Calculated properties

compound, case, theory, remark, result
InGaZnO4 quenched into the amorphous state at 270 K ps⁻¹, "O atom (bonded to 1 In and 3 Zn at 1.95 to 2.12 Å), defect-free, quenched sample 7", DFT-r2SCAN, such values missed their lab check; a learned potential made the glass, C_Q(¹⁷O) 3.76 MHz; η (EFG) 0.14
amorphous InGaZnO_x (In/Ga/Zn molar ratio 2/3/1), "O atom (bonded to 1 In, 2 Ga and 1 Zn; 3.49 Å from the defect) at interstitial H (charge +1; as a hydroxyl; nearest metals Ga at 2.4 Å, Ga at 2.5 Å, Ga at 2.8 Å, Ga at 2.8 Å and In at 3.2 Å)", LAK on r²SCAN geometries, "such values missed their lab check; a learned potential made the glass; the sign means little, as η is near 1", C_Q(¹⁷O) -3.50 MHz
amorphous In-Zn-O with In:Zn = 1:3, "O atom (bonded to 3 In and 1 Zn; 2.82 Å from the defect) at interstitial H (charge -1; as a hydroxyl; nearest metals Zn at 2.2 Å, Zn at 2.4 Å, Zn at 2.4 Å, In at 2.6 Å and Zn at 2.7 Å)", DFT-r2SCAN, "such values missed their lab check; a learned potential made the glass; it may ionize in a larger cell; metals trap two of the electrons, and in HSE06 such forms are almost never as stable as charge +1; includes a lasting rearrangement of the glass; the sign means little, as η is near 1", C_Q(¹⁷O) 2.07 MHz; η (EFG) 0.98
amorphous In-Ga-O with In:Ga = 1:5, "O atom (bonded to 1 In and 2 Ga at 1.86 to 2.15 Å), defect-free, quenched sample 1", r²SCAN with semicore states, such values missed their lab check; a learned potential made the glass, C_Q(¹⁷O) 6.71 MHz